First-principles data

We ran DFT (PBEsol) on Cr2Ge5Ti4 (Ibam, No. 72) and found that its volume per atom is 14.4 Å³/atom.
When O6ScY3 (Ia-3, No. 206) is calculated with r2SCAN+rVV10, the volume per atom is 14.0 Å³/atom.
We ran r2SCAN+rVV10 on AgAsIn2Te2 (I-4m2, No. 119) and found that its volume per atom is 31.6 Å³/atom.
We ran r2SCAN meta-GGA on Li2ZnGeO4 (lithium zinc germanate) (Pc, No. 7) and found that its volume per atom is 10.8 Å³/atom.